Computed values

MS-B86bl predicts that a neutral C vacancy (VC) in hexagonal Hf4SnC2As (space group P-6m2) (32-atom cell, from the pure elements) (remark: doubtful: it includes the strain energy of another functional's geometry) has a formation energy E_f of 3.2 eV.

r2SCAN predicts that Gd replacing vanadium (Gd_V) in hexagonal vanadium diboride (1 in 8) (remark: doubtful) has a DOS near E_F (about ±0.4 eV) of 0.370 states/eV per atom, a spin polarisation near the Fermi level of -12.11 %, a total magnetization of the cell of 5.076 μ_B and a maximum local spin moment of 6.894 μ_B.

r2SCAN predicts that Hf replacing Lu (HfLu) in monoclinic lutetium disilicate (space group C2/m) (1 in 6) has a lattice parameter a of 6.774 Å, a lattice constant b of 8.891 Å, a lattice parameter c of 4.653 Å, a doped-site bond distance d_avg, averaged over the 6 nearest neighbours of 2.179 Å and a relative change in volume per atom of -0.767 %.

PBEsol gives tetragonal zirconium monosulfide (space group P4/nmm) a DOS near E_F (about ±0.4 eV) of 0.588 states/eV per atom.

optB86b-vdW gives the orthorhombic Li3BrI2 (100) surface (space group Imm2) (10.9 Å film) an EA of 2.3 eV.

AM05 predicts that Mg2Pd3Sn (space group P-3m1) has a theoretical VBM–CBM gap of 0.0 eV.

LDA gives the (010) surface of La3Al3Si (space group Imm2) (11.0 Å film) (remark: doubtful: it includes the strain energy of another functional's geometry) a surface energy γ of 1.2 J/m2.

HISS predicts that Sc8Ru2Al (space group Cm) has a DOS near E_F (about ±0.4 eV) of 0.489 states/eV per atom.

r2SCAN+SOC gives the neutral N interstitial (N_i) in trigonal TaNb6MoC4 (space group P3m1) (48-atom cell, from the pure elements) (remark: doubtful: it includes the strain energy of another functional's geometry) a formation energy E_f of -2.3 eV.

HSE06 gives P replacing Te (PTe) (next to 4 Hg) in rhombohedral Hg3ZnSeTe3 (space group R3m) (1 in 12) a theoretical occupied-unoccupied gap of 0.000 eV.

HISS gives V substituting for W (site 3 of 3) in W5Mo (space group P4/mmm) (1 in 20) a DOS near E_F (about ±0.4 eV) of 0.290 states/eV per atom.

r2SCAN+rVV10 predicts that Zn replacing Fe (ZnFe) in monoclinic FeIr4 (space group C2/m) (1 in 6) (remark: doubtful: it includes the strain energy of another functional's geometry) has a substitutional energy of 0.1 eV.

PBEsol predicts that the orthorhombic YCuS2 (001) surface (space group P2_12_12_1) (12.4 Å film) has an ionisation energy of 5.5 eV.

r2SCAN gives BeLa3CrS7 (space group P63) (remark: not the ground state) a lattice parameter a of 10.14 Å and a lattice parameter c of 6.049 Å.

LDA predicts that the rhombohedral SrAl (11-20) surface (space group R-3m) (6.7 Å film) has a work function of 3.3 eV.

SevenNet-0 (machine-learned potential) predicts that the tetragonal MgTi2Ga2 (100) surface (space group P4/mbm) (3.5 Å film) has a surface energy γ of 1.6 J/m2.